Computed values

## Al3 C3 Sc1 in P6<sub>3</sub>/mmc, No. 194, temperature: 300, doping: 20
r²SCAN results
complexity factor with 10²⁰ holes per cm³ at 300 K: 1.5
peak power factor with holes at 300 K for 10 fs: 4.5 μW/(cm K²)
peak power factor with holes at 300 K for 10 fs along the best axis: 10.2 μW/(cm K²)
ratio of the best axis's peak power factor with holes at 300 K to the worst axis's at that doping: 6.3